Computed values

[DFT (LDA)] wurtzite-structure GaN with 8.33% of its cation sites occupied by Y, (0001) layer biaxially strained by -3%, one quasi-random Ga44Y4N48 structure, one polar domain (remark: not checked against measurements): piezoelectric stress constant e33 = 0.62 C/m2, piezoelectric stress constant e31 = -0.75 C/m2, piezoelectric stress constant e15 = -0.53 C/m2, clamped-film piezoelectric coefficient e31,f = -0.95 C/m2
[HSE06 on r²SCAN+rVV10 geometries] HfO2 in the polar orthorhombic Pca2_1 structure with Si replacing 6.25% of the cations, the dopants filling adjacent (001) cation planes of the polar phase in turn, free of stress, Hf30Si2O64 per cell, coherent 180° polarization switching through the tetragonal (t) phase (remark: the tetragonal structure is distorted): computed band-gap energy (at the transition state) = 6.16 eV
[HSE06 (relaxed in HSE06)] Cl-for-O substitution in amorphous Ga-Zn oxide with 5 Ga to every 1 Zn, site: O, original bonds: O–Ga 1.83 Å, O–Ga 1.84 Å, O–Ga 1.92 Å (remark: a learned potential made the glass; not checked against measurements; one site in one model): energy of the oxygen vacancy filling reaction with half a molecule of Cl2 (defect charge 0 unfilled and +1 filled, Fermi level at the conduction band minimum, negative if favoured) = 0.42 eV, energy of the oxygen vacancy filling reaction with half a molecule of Cl2 (defect charge +2 unfilled and +1 filled, Fermi level at the conduction band minimum, negative if favoured) = -2.15 eV
[rev-vdW-DF2] MoCl5 on CH3/Mo(110) at a precoverage of 7.1 CH3/nm², slab area 1.12 × 10⁻¹⁴ cm² per cell (remark: the layer rearranges into a higher form than its reference, and a lower one may exist): shortest bond from adsorbate Mo to surface Mo = 2.54 Å, d(Cl_ads–Mo_surf), shortest = 2.53 Å, longest Mo–Cl bond in the adsorbed species = 2.46 Å
[rev-vdW-DF2] breakdown of CHC already adsorbed on ruthenium (10-11) into CH* and adsorbed C (remark: not checked against measurements): reaction energy relative to isolated adsorbed species, without coadsorbate interactions = -1.05 eV
[transition-state theory on rev-vdW-DF2//r²SCAN+rVV10] bare tungsten(110), methoxo(methyl)bis(methylcyclopentadienyl)hafnium adsorbed on a full inhibitor layer of acetic acid (bound by AcOH → C2H3O2* + ½ H2; 7.4 per nm²), less one molecule per cell,, lateral cell area 1.48 nm², under 10 Pa of gas (remark: not checked against measurements; with estimated vibrations): log₁₀ of the equilibrium fractional surface coverage of the undissociated molecule at 250 °C, reactions excluded = -11.4
[ωB97M-V//ωB97X-D3(BJ)] gas-phase dissociation Hf(NMe2)4 → Hf(NMe2)3 + NMe2 (remark: not checked against measurements): 0 K bond dissociation energy = 4.15 eV
[HSE06-D3(BJ)//r²SCAN+rVV10] hydroxylated monoclinic HfO2(001) surface bearing 7.6 bridging OH/nm², etch step *Hf + *OH + HBr(g) → *Hf-Br + H2O(g) (HBr turning OH into H2O), periodic surface cell, 1.06 nm² in area (remark: not checked against measurements): reactant adsorption energy before reaction (negative means binding) = -0.44 eV, energy change of reaction, separated reactants to products after desorption = -0.07 eV
[HSE06 ΔSCF on r²SCAN+rVV10 geometries] clean β-Ga2O3(010) slab, surface O atom (bonded to Ga, and to Mo of the adsorbate; 0.4 Å above the adsorbate-free surface's top heavy atom) beside the adsorbed product of the step MoO2Cl2 → MoO2Cl* + Cl*, coverage 0.73 × 10¹⁴ cm⁻² (remark: its lab check passed, but had no case like this; the surface is metastable, as it has a lower form; the product may have lower forms): binding energy E_b of the oxygen 1s level with respect to the vacuum level of the surface without adsorbates (calibrated to one measured line) = 537.08 eV, binding energy offset of the oxygen 1s photoemission peak from the substrate's own peak = 0.79 eV
[harmonic transition-state theory on rev-vdW-DF2] reaction ZrCl2* → ZrCl* + Cl* on Si-terminated ZrSi2(021) (axes c < a < b) (remark: this method missed its lab check on barriers; the barrier may be too low, as DFT didn't follow the whole path): log10 k_f(200 °C) in s⁻¹ = 3.7, log10 k_f(300 °C) in s⁻¹ = 5.3, log10 k_f(400 °C) in s⁻¹ = 6.4, log10(k_rev/s⁻¹) at 300 °C, per site at unit coverages = 5.8
[r²SCAN ΔSCF on r²SCAN+rVV10 geometries] clean (111) surface of copper, surface Cu atom (bonded to 9 Cu, and to C of the adsorbate; 0.2 Å above the adsorbate-free surface's top heavy atom; one of 2 alike) beside intact adsorbed hexafluorobutadiene, coverage 1.14 × 10¹⁴ cm⁻² (remark: its lab check passed, but had no case like this): Cu 2p3/2 binding energy (referenced to the Fermi level, calibrated to one measured line) = 932.82 eV, binding energy offset of the copper 2p3/2 photoemission peak from the substrate's own peak = 0.02 eV, initial-state contribution to the Cu 2p3/2 core-level shift relative to the substrate peak = 0.28 eV, relaxation contribution to the Cu 2p3/2 chemical shift with respect to the substrate peak = -0.26 eV
[B3LYP-D4/C-PCM] the first transition state in the aqueous cleavage of the Si-O bond of SiH(OSiH3)2-OSiH3 (a cluster model of hydrogen silsesquioxane) by HF with H3O⁺, 3 further explicit waters, etchant at 1 mol/L, its parts already together, associative path; at this point: Si-F forms and 3 H transfers: Si–O distance to the leaving group = 1.633 Å, unsigned wavenumber of the imaginary mode = 213 cm^-1, bond-forming Si–F distance = 2.181 Å, angle between the forming bond and the leaving-group bond = 83 degrees
[optB88-vdW//rev-vdW-DF2] reaction of adsorbed Al(CH3)3 with adsorbed TiI4 to give adsorbed Al(CH3)3I and adsorbed TiI3 on Al-terminated γ-TiAl(110) (remark: the same calculation in rev-vdW-DF2 missed its lab check; an adsorbed state has a lower form, perhaps behind a barrier; the saddle is only one stage's, and another may be higher; DFT didn't follow the whole path; the top lies below the separated reactants or products): E_act vs. separately adsorbed reactants = -0.76 eV
[ωB97M-V//ωB97X-D3(BJ)] gaseous CuH(acac), name: (acetylacetonato)hydridocopper (remark: not checked against measurements): vertical IE = 8.80 eV, adiabatic ionization potential with rearrangement of the cation = 6.30 eV
[DFT-HSE06] Al2CTa3 (P4132), r2SCAN-relaxed structure: G/A (ballistic) across (001) = 0.219 ×10¹⁵ S/m², G/A (ballistic) across (110) = 0.208 ×10¹⁵ S/m², G/A (ballistic) across (111) = 0.208 ×10¹⁵ S/m²
[RPBE//r²SCAN+rVV10] initially bare Ge(100), with buckled dimers (p(2×2)), after adsorbing 1.6 F per nm², removal of one surface atom as GeF(g), 1.28 nm² cell (remark: not checked against measurements; an upper bound): minimum removal energy over the sites sampled, any ligands coming from the surface = 3.18 eV
[DD-PBE0] O-site F dopant in low-density a-InGaZnO4 (5.53 g/cc), O site originally coordinated by Ga (1.85 Å) and two Zn (1.87 and 1.97 Å) (remark: a learned potential made the glass; not checked against measurements; one site in one model; includes a lasting rearrangement of the glass): E_c − ε(+/−) = -0.46 eV
[rev-vdW-DF2] CHOH adsorbed on Co/Si-terminated CoSi(100) (remark: this method missed its lab check): energy of formation from CH4(g), H2O(g) and H2(g) = 1.41 eV
[r²SCAN+rVV10] (101) surface of α-cristobalite SiO2 with a single-silanol density of 4.9 nm⁻², C atom (in C10H23MoN3; bonded to 2 H and N) of the adsorbed product of the step O-Mo(NtBu)2(NMe2)* + O → O-Mo(NtBu)2(NMeCH2)* + OH (earlier: Mo(NtBu)2(NMe2)2 binds at O-H and loses NMe2 as HNMe2), coverage 0.61 × 10¹⁴ cm⁻² (remark: the product may have lower forms): min. C-H bond distance = 1.08 Å, longest C–H bond length = 1.09 Å, bonded C–N distance = 1.29 Å, vertical distance above the highest heavy atom of the adsorbate-free surface = 1.4 Å
[DFT (LDA)] perovskite-type SrSnO3, (001) thin film at a biaxial misfit strain of +1%, Pnma symmetry (remark: not checked against measurements): energy cost of straining the stress-free cell = 10.7 meV per formula unit, in-plane stress (σ_xx + σ_yy)/2 (tensile positive) = 2.7 GPa
[DFT-HSE06] β-N4Si3, Si vacancy paired with O at an interstitial site, q = -3, S = 1/2, approximate Cs symmetry: total net spin on nitrogen atoms = 0.36 electrons, total net spin on oxygen atoms = 0.61 electrons, total net spin on silicon atoms = 0.04 electrons
[ωB97M-V/SMD//B3LYP-D4] the aqueous cleavage of the Hf-O bond of HfF3-OSi(OH)3 (a cluster model of a silicate of Hf) by HCl, 3 further explicit waters, etchant at 1 mol/L, its parts already together, a path on which the metal first binds the new group (remark: this method missed its lab check; the metal has fewer neighbors than in many solids, so may react far more easily than its film; the metal may hold too few waters; ωB97M-V's barriers on metals are below measured ones; forms with a further bridge, which can be much lower, were left out): in vacuo electronic energy contribution to the free energy of activation at 25 °C = 78.4 kJ/mol, continuum solvation contribution to the Gibbs energy of activation at 25 °C = -57.4 kJ/mol, ZPE contribution to ΔG‡ at 25 °C = 0.2 kJ/mol, thermal enthalpy part of the Gibbs energy barrier at 25 °C = -1.5 kJ/mol, entropy correction (-TΔS) to the Gibbs activation energy at 25 °C = 4.4 kJ/mol
[ωB97M-V//PBE0-D3(BJ)] gas-phase reaction SiH3OCH(CH2N(CH3)2)(CH3) → Hdmap + SiH2, Hdmap: 1-dimethylamino-2-propanol (remark: this method missed its lab check on main-group barriers; the saddle lies below the separated products): single-step activation enthalpy at 298 K = 265.8 kJ/mol
[HSE06+rVV10 on r²SCAN+rVV10 geometries] Pd/h-BN free-standing monolayer with a pentagon-heptagon grain boundary, tilt angle 21.8°, homoelemental N-N bonds (one Pd atom) (remark: the same calculation in r2SCAN+rVV10 missed its lab check): binding energy at the most stable site, relative to the free atom (positive = bound) = 1.07 eV, energy at the penetration transition state, referenced to the free atom = 2.87 eV, energy relative to an adatom on the pristine sheet at its deepest site = -0.08 eV, energy relative to an adatom on the pristine sheet at the transition state for passing through = 3.86 eV